First-principles data

Crystal, Space group, Method, Result
monoclinic Ge₃AsP₂, C2/m, r2SCAN+D4, "κ_L along a at 300 K (BTE, r2SCAN) 6.87 W/(m K); κ_L along b at 300 K (r2SCAN, phonon BTE) 40.89 W/(m K); lattice thermal conductivity κ_L in the c direction at 300 K from the phonon BTE with the r2SCAN functional 9.84 W/(m K); relative weight of four-phonon processes in the scattering of heat-conducting phonons at 300 K (r2SCAN Boltzmann transport) 6.3 %; r2SCAN BTE mean free path Λ_50 at 50% thermal conductivity accumulation at 300 K 120.7 nm; lattice contribution to the thermal conductivity at 300 K (directional average, single isotope per element, r2SCAN + BTE) 22.56 W/(m K)"
monoclinic Ge₅Te₆, C2/m, r2SCAN+D4, theoretical density 6.31 g/cc; E_compound − E_competing phases 60 meV per atom; DOS at the Fermi level 0.55 per eV per atom